Simulation summary

Al₆TeSe₃S₂, freestanding sheet by PBEsol => mean in-plane stiffness (2D Young's modulus) 71.09 N/m
VTe₂, freestanding sheet by SevenNet-l3i5 (machine-learned potential) => mean in-plane stiffness (2D Young's modulus) 23.72 N/m
AlBAs₂, freestanding sheet by LDA => mean in-plane stiffness (2D Young's modulus) 75.69 N/m
InS, freestanding sheet by SevenNet-0 (machine-learned potential) => mean in-plane stiffness (2D Young's modulus) 48.59 N/m
ordered PbS₀.₅Se₀.₅, freestanding sheet by PBEsol => mean in-plane stiffness (2D Young's modulus) 48.91 N/m
PdSe₂, freestanding sheet by MACE-MPA-0 (machine-learned potential) => mean in-plane stiffness (2D Young's modulus) 55.79 N/m
InGaSe2, sheet by PBEsol => mean in-plane stiffness (2D Young's modulus) 58.60 N/m
MoTe₂, freestanding sheet by PET-OMat-S (machine-learned potential) => mean in-plane stiffness (2D Young's modulus) 73.64 N/m